Computed values

## MgZn2MnS4 in I-42m
r2SCAN and HSE06 results
wavenumber of the highest-lying longitudinal polar phonon: 393 cm⁻¹

## BaCrF5 in P2_12_12_1
r2SCAN+U and HSE06 results
wavenumber of the highest-lying longitudinal polar phonon: 637 cm⁻¹

## AgSnF5 in C2/c
r2SCAN meta-GGA results
remark: has imaginary modes
wavenumber of the highest-lying longitudinal polar phonon: 652 cm⁻¹

## plutonium oxybromide in P4/nmm
r2SCAN and PBEsol+U results
wavenumber of the highest-lying longitudinal polar phonon: 528 cm⁻¹

## CaMg2Sb2 in P-3m1
r2SCAN and r2SCAN+rVV10 results
wavenumber of the highest-lying longitudinal polar phonon: 265 cm⁻¹

## ZnCl2 in P42/nmc
r2SCAN and r2SCAN+rVV10 results
wavenumber of the highest-lying longitudinal polar phonon: 318 cm⁻¹

## ZnSnP2 in P-4m2
r2SCAN meta-GGA results
wavenumber of the highest-lying longitudinal polar phonon: 352 cm⁻¹

## Ba3Ga2O6 in I4/mmm
r2SCAN meta-GGA results
wavenumber of the highest-lying longitudinal polar phonon: 636 cm⁻¹

## Li3B7O12 in P-1
r2SCAN meta-GGA results
wavenumber of the highest-lying longitudinal polar phonon: 1538 cm⁻¹

## sodium hexafluoroplatinate in P321
r2SCAN meta-GGA results
wavenumber of the highest-lying longitudinal polar phonon: 618 cm⁻¹

## nickel bromide in R-3m
r2SCAN+U+rVV10 and HSE06 results
wavenumber of the highest-lying longitudinal polar phonon: 237 cm⁻¹

## orthorhombic dicalcium stannide
r2SCAN meta-GGA results
wavenumber of the highest-lying longitudinal polar phonon: 206 cm⁻¹

## Sb3AsS6 in Pmc2_1
r2SCAN and r2SCAN+rVV10 results
wavenumber of the highest-lying longitudinal polar phonon: 371 cm⁻¹

## Cd2(SO4)(OH)2 in C2/c
r2SCAN meta-GGA results
wavenumber of the highest-lying longitudinal polar phonon: 3674 cm⁻¹

## manganese(II) phosphate in P2_1/c
r2SCAN+U and HSE06 results
wavenumber of the highest-lying longitudinal polar phonon: 1128 cm⁻¹

## CoSb2-type iridium pernitride
r2SCAN meta-GGA results
wavenumber of the highest-lying longitudinal polar phonon: 860 cm⁻¹